Calculated properties

Q: What does r²SCAN+rVV10 give for Sb_{Bi} (site 2 of 2) in tetragonal Ba8Bi5Te (space group I-4) (substitution level 1/10) (remark: doubtful: it includes the strain energy of another functional's geometry)?
A: The substitution energy is -0.29 eV.

Q: What does r²SCAN+rVV10 give for Sb_{S} (site 2 of 2) in 4H-zinc sulphide (substitution level 1/16) (remark: doubtful: it includes the strain energy of another functional's geometry)?
A: The substitution energy is 3.51 eV.

Q: What does r²SCAN give for O substituting for F in a sheet of CuF3 (1 in 24)?
A: The substitution energy is 2.72 eV.

Q: What does PET-OMat-S+D3(BJ) (machine-learned potential) give for Cd_{Ag} in tetragonal AgAl3As2Te2 (space group P-4m2) (substitution level 1/4)?
A: The substitution energy is 0.05 eV.

Q: What does LDA give for Bi_{Ge} in wurtz-stannite Ag2CdGeS4 (substitution level 1/4) (remark: doubtful: it includes the strain energy of another functional's geometry)?
A: The substitution energy is 1.56 eV.

Task: estimate the GGA-PBEsol result for Al_{Si} (4-fold site) in rhombohedral CoPdGe2Si2 (space group R3m) (substitution level 1/8).
Answer: substitution energy -0.52 eV

Task: estimate the TM result for Co_{P} (site 2 of 2) in orthorhombic CdP2 (cadmium diphosphide) (space group Pna2_1) (substitution level 1/16) (remark: doubtful: it includes the strain energy of another functional's geometry).
Answer: substitution energy 2.67 eV

Q: What does HSE give for Si_{Ti} (11-fold site) in hexagonal Ti2Sn (space group P6_3/mmc) (substitution level 1/24)?
A: The substitution energy is 1.82 eV.

Q: What does PET-OMat-S+D3(BJ) (machine-learned potential) give for Sb_{Ta} in monoclinic TaCl4 (tantalum tetrachloride) (space group C2/m) (substitution level 1/12)?
A: The substitution energy is 2.69 eV.

Task: estimate the r²SCAN result for Pb_{Nb} in cubic Nb3Al2C (space group P4_132) (substitution level 1/24).
Answer: substitution energy 4.68 eV

Task: estimate the LDA result for Ge_{Al} (site 3 of 3) in trigonal CuAl5 (space group P-3m1) (substitution level 1/20) (remark: doubtful: it includes the strain energy of another functional's geometry).
Answer: substitution energy 0.38 eV

Task: estimate the HSE result for La_{Y} (site 3 of 3) in monoclinic Y5ScN6 (space group C2/m) (substitution level 1/15) (remark: doubtful: it includes the strain energy of another functional's geometry).
Answer: substitution energy 1.63 eV